r2SCAN+rVV10 run on fluorinated anatase-phase TiO2(001) with 4.7 nm⁻² terminal F, after adsorbing 0.8 nm⁻² of HF, surface area of 1.28 nm² per cell (remark: a rebuilt layer, which a real surface needn't reach; from a provisional projection) finished: arithmetic mean of the F-Ti ICOHP over added F atoms bonded to 2 Ti = -3.22 eV, ⟨ICOBI⟩(F–Ti), added F, CN_Ti = 2 = 0.39